{"formula": "the gas-phase dissociative electron attachment e⁻ + MoF5(NH2) → MoF4(NH2) + F⁻", "xc": "PBE0-D3(BJ)//ωB97X-D3(BJ)", "remark": "not checked against measurements", "thermochemical threshold energy at 0 K [eV]": -0.12}
{"formula": "the gas-phase dissociative electron attachment e⁻ + Si(NH2)(NMe2)3 → Si(NMe2)3⁻ + NH2", "xc": "B2GP-PLYP-D3(BJ)//ωB97X-D3(BJ)", "remark": "not checked against measurements", "thermochemical threshold energy at 0 K [eV]": 3.75}
{"formula": "gas-phase dissociative electron attachment e⁻ + HfCp2F → HfCp2⁻ + F", "xc": "r2SCAN-D4//ωB97X-D3(BJ)", "remark": "not checked against measurements", "thermochemical threshold energy at 0 K [eV]": 6.46}
{"formula": "GeCl(OH2) + Cl⁺ + 2e⁻ channel in the electron ionization of gas-phase GeCl2(OH2)", "xc": "B2GP-PLYP-D3(BJ)//ωB97X-D3(BJ)", "remark": "not checked against measurements", "thermochemical threshold energy at 0 K [eV]": 17.04}
{"formula": "reaction IrOF4(g) + e⁻ → IrF4(g) + O⁻(g)", "xc": "r2SCAN-D4//ωB97X-D3(BJ)", "remark": "not checked against measurements", "thermochemical threshold energy at 0 K [eV]": 1.55}
{"formula": "the gas-phase dissociative ionization e⁻ + Mo(C4H6)(CO) → Mo(CO)⁺ + 1,3-C4H6 + 2 e⁻", "case": "ligand: butadiene", "xc": "CCSD(T)//ωB97X-D3(BJ)", "remark": "not checked against measurements; a large triples correction", "thermochemical threshold energy at 0 K [eV]": 9.32}
{"formula": "gas-phase dissociative electron attachment e⁻ + BH2(OMe) → BH(OMe)⁻ + H", "xc": "B2GP-PLYP-D3(BJ)//ωB97X-D3(BJ)", "remark": "not checked against measurements", "thermochemical threshold energy at 0 K [eV]": 4.38}
{"formula": "the gas-phase dissociative ionization e⁻ + CCl2Br → CCl2⁺ + Br + 2 e⁻", "xc": "r2SCAN-D4//ωB97X-D3(BJ)", "remark": "not checked against measurements", "thermochemical threshold energy at 0 K [eV]": 11.35}